According to r2SCAN meta-GGA, Ag2Ga13 (space group R-3m) has an Ag-site V$_{zz}$ of -2.35 ×10²¹ V/m² and an Ag quadrupolar asymmetry parameter η$_{Q}$ of 0.00.